| Compound | Space group | System | Theory | Remark | Result |
|---|---|---|---|---|---|
| CuNiSr₂P₂ | Amm2 | - | SevenNet-0 (machine-learned potential) | - | V/N 20.5 Å^3/atom |
| TlLiK₂I₄ | P2/m | - | TASK | - | directional harmonic mean hole mass ⟨1/m_h*⟩⁻¹ 1.195 m₀ |
| GaPd₂AlSr | I4̄m2 | in the SrMgPd₂Ga lattice | DFT (PBEsol) | doubtful | unscreened plasma frequency along c 3.830 eV; ρλ along the c-axis 25.68 10⁻¹⁶ Ω m² |
| ordered Ga₀.₂Al₀.₈N | Imm2 | - | mBEEF | - | V/N 10.5 Å^3/atom |
| In₃N₂As | I4̄m2 | - | DFT (PBEsol) | - | V/N 19.1 Å^3/atom |
| Ga₇Sb₅As₂ | R3m | under 4 GPa pressure | DFT (r2SCAN) | - | lowest ω_opt(Γ) (< 0 if imaginary) 28.89 cm⁻¹ |
| V3PdN | Pm-3m | - | PBEsol+DMFT | - | maximum PM-phase persistent d-shell moment 0.462 μ_B; largest instantaneous d-shell moment m_inst 1.937 μ_B; quasi-particle mass in units of the bare band mass 1.612 |
| Ba4Sr6PdPt | C2/m | - | r2SCAN+SOC | doubtful: it includes the strain energy of another functional's geometry | E_form -0.28 eV/atom |
| ordered SnS₀.₅Te₀.₅ | Pmn2₁ | - | hybrid DFT (HSE06) | - | calculated E_g 0.81 eV |
| Al3GaGeO8 | Cm | - | DFT (PBEsol) | - | isotropic aggregate V_S 4.559 km s⁻¹; Debye temperature from elastic constants 696.1 K |
| Al₂In₂PAs₃ | P4̄m2 | +2% equibiaxial strain in (110) | DFT (r2SCAN) | - | V/N 25.4 Å^3/atom |
| CaMnF6 | R-3 | +1.5% biaxial strain in the (0001) plane, other dimensions held | HISS | - | magnetic moment 0.38 Bohr magnetons per atom |